DFT results

| Crystal | Space group | Case | Functional | Remark | Result |
|---|---|---|---|---|---|
| Ba4Ta2WO12 | R3m | - | r²SCAN | - | rms displacement along one axis at 298 K (Ba) 0.082 Å; rms displacement along one axis at 298 K (Ta) 0.058 Å; rms displacement along one axis at 298 K (W) 0.062 Å; rms displacement along one axis at 298 K (O) 0.089 Å |
| La3TaO7 | #2 | - | r²SCAN | - | rms displacement at 298 K (La, a) 0.069 Å; rms displacement at 298 K (La, b) 0.073 Å; rms displacement at 298 K (La, c) 0.067 Å; rms displacement at 298 K (Ta, a) 0.057 Å; rms displacement at 298 K (Ta, b) 0.063 Å; rms displacement at 298 K (Ta, c) 0.066 Å |
| BiPtAlO6 | P-31c | - | r²SCAN | may be too low, without LO-TO splitting | highest phonon frequency 660 cm-1 |
| La2FeSbO7 | #74 | - | r²SCAN+U | - | formation energy -2.74 eV per atom |
| VSe4 | #15 | - | r²SCAN+rVV10 | - | energy above hull 5 meV/atom; cohesive energy 3.66 eV/atom; density 4.98 g/cm³ |
| MgTa3Ru4 | I4/mmm | - | r²SCAN | - | resistivity at 300 K (a) 40 μΩ cm; resistivity at 300 K (c) 77 μΩ cm |
| Sc3AsTe3 | #11 | absolute temperature 600 K | r²SCAN+rVV10 | - | frequency below which heat is carried in 100 nm grains (50%) 56 cm-1; frequency below which heat is carried in 100 nm grains (90%) 129 cm-1 |
| CsNaSe | P4/nmm | - | r²SCAN+rVV10 | - | mean phonon frequency (Cs) 55 cm-1; mean phonon frequency (Na) 165 cm-1; mean phonon frequency (Se) 100 cm-1 |